Sr2BiF2 (I4/mmm, #139) / r²SCAN+rVV10 / width of the clear window above the lowest plasmon: 1.15 eV / width of the hyperbolic range of photon energy: 2.24 eV / chroma C*: 65 / lightness L*: 82 / redness a*: -13 / yellowness b*: 63
ordered CaLaTe0.5Se1.5 (R-3m, #166) / r²SCAN+rVV10 / width of the clear window above the lowest plasmon: 0.00 eV / width of the hyperbolic range of photon energy: 0.00 eV / chroma C*: 11 / lightness L*: 38 / redness a*: 8 / yellowness b*: -8
Ga11SiO18 (Cm, #8) / DFT-r2SCAN / width of the clear window above the lowest plasmon: 4.56 eV / width of the hyperbolic range of photon energy: 0.00 eV / chroma C*: 12 / lightness L*: 23 / redness a*: -4 / yellowness b*: -11
Mo4C15O4N3Cl8 (Amm2, #38) / DFT-r2SCAN / width of the clear window above the lowest plasmon: 0.54 eV / width of the hyperbolic range of photon energy: 2.31 eV / chroma C*: 20 / lightness L*: 64 / redness a*: -4 / yellowness b*: 19
ordered Na0.5Li1.5CuSn (I-42d, #122) / DFT-r2SCAN / width of the clear window above the lowest plasmon: 0.42 eV / width of the hyperbolic range of photon energy: 0.00 eV / chroma C*: 63 / lightness L*: 51 / redness a*: 60 / yellowness b*: -19
LaZrN2 (Fd-3m, #227) / DFT-r2SCAN / width of the clear window above the lowest plasmon: 0.21 eV / width of the hyperbolic range of photon energy: 0.00 eV / chroma C*: 48 / lightness L*: 43 / redness a*: 46 / yellowness b*: -11
Cu3AlS4 (I-42m, #121) / DFT-r2SCAN / width of the clear window above the lowest plasmon: 0.37 eV / width of the hyperbolic range of photon energy: 0.00 eV / chroma C*: 9 / lightness L*: 30 / redness a*: 9 / yellowness b*: -1
Ba2Sr2Bi3SnO12 (R-3, #148) / r²SCAN+rVV10 / width of the clear window above the lowest plasmon: 0.27 eV / width of the hyperbolic range of photon energy: 0.00 eV / chroma C*: 5 / lightness L*: 40 / redness a*: 5 / yellowness b*: -2
CaY3O2N2 (I4/mmm, #139) / DFT-r2SCAN / width of the clear window above the lowest plasmon: 1.06 eV / width of the hyperbolic range of photon energy: 0.00 eV / chroma C*: 53 / lightness L*: 28 / redness a*: 51 / yellowness b*: -15
NaLi2Ba3Ag2Po2Te6 (Cmm2, #35) / r²SCAN+rVV10 / width of the clear window above the lowest plasmon: 0.30 eV / width of the hyperbolic range of photon energy: 1.70 eV / chroma C*: 30 / lightness L*: 49 / redness a*: 30 / yellowness b*: -4
KBa2Ag3Te6 (Immm) / r²SCAN+rVV10 / width of the clear window above the lowest plasmon: 0.00 eV / width of the hyperbolic range of photon energy: 1.57 eV / chroma C*: 16 / lightness L*: 49 / redness a*: 11 / yellowness b*: -12
Li3MgHf12N16 (Immm, #71) / DFT-r2SCAN / width of the clear window above the lowest plasmon: 0.46 eV / width of the hyperbolic range of photon energy: 0.36 eV / chroma C*: 43 / lightness L*: 51 / redness a*: 43 / yellowness b*: 1
Sc17CO6N10 (C2/m, #12) / DFT-r2SCAN / width of the clear window above the lowest plasmon: 0.40 eV / chroma C*: 26 / redness a*: 16 / least plasma energy over polarisations: 3.92 eV / ratio of the second-greatest to the greatest of the three principal plasma energies: 0.82 / share of sunlight that a flat surface absorbs: 47 %
ZnB4N4 (P-6m2) / r²SCAN+rVV10 / width of the clear window above the lowest plasmon: 0.91 eV / width of the hyperbolic range of photon energy: 0.36 eV / chroma C*: 16 / lightness L*: 45 / redness a*: -6 / yellowness b*: -15
BaTa3O8 (Cmmm, #65) / DFT-r2SCAN / width of the clear window above the lowest plasmon: 2.15 eV / width of the hyperbolic range of photon energy: 0.26 eV / chroma C*: 15 / lightness L*: 29 / redness a*: 6 / yellowness b*: -13
niobium dioxide (I4_1/amd, #141) / DFT-r2SCAN / width of the clear window above the lowest plasmon: 1.28 eV / width of the hyperbolic range of photon energy: 1.16 eV / chroma C*: 43 / lightness L*: 81 / redness a*: -1 / yellowness b*: 43